Compound	Space group	Method	Magnetic moment [μB per atom]
LaOs2B2	Fddd, orthorhombic	r2SCAN+rVV10	0.00